Q: What does rev-vdW-DF2//r2SCAN+rVV10 give for the reaction 1/2 Cl2(g) → Cl(surface) on Cl adsorbed on clean Ru(0001), coverage 11.9 nm⁻² (0.76 nm² surface cell) (remark: r2SCAN+rVV10 missed its lab check)?
A: The mean reaction energy (from zero up to this coverage) is -1.84 eV and the mean reaction energy (from 7.9 per nm² up to this coverage) is -1.05 eV.

Task: estimate the rev-vdW-DF2 result for CH3C(N)CHO(ads) → CH3C(CH)N(ads) + O(ads) on the Cu(111) surface (remark: not checked against measurements).
Answer: reaction energy (each species adsorbed separately) 0.99 eV